| crystal | system | functional | remark | germanium 3d5/2 core-electron binding energy shift (ΔCEBE) from Ge bonded to 4 F in gaseous GeF<sub>4</sub> [eV] | Ge 3d5/2 CLS in the initial-state approximation, relative to Ge bonded to 4 F in an isolated GeF<sub>4</sub> molecule [eV] | Ge 3d5/2 BE shift due to final-state effects, referenced to Ge with 4 bonded F neighbors in GeF<sub>4</sub> vapor [eV] |
|---|---|---|---|---|---|---|
| amorphous SiO<sub>2</sub> with a surface OH density of 4.1 nm⁻² | Ge atom (in F2Ge; bonded to 2 F, and to 2 O of the surface) of the adsorbed product of the step O-H* + O-GeF3* → (O)2GeF2* + HF (earlier: GeF4 binds at O-H and loses F as HF), at a coverage of 0.69/nm² | r2SCAN ΔSCF on r2SCAN+rVV10 geometries | not checked against measurements; one small patch, and a learned potential made the glass; the surface is metastable, as it has a lower form; a 3p hole stands in for the 3d one; the product may have lower forms | -1.63 | -0.35 | -1.28 |